* orthorhombic Rh3In5AlTe(010) surface (Fmm2): DFT-PBEsol surface formation energy 1.08 J m-2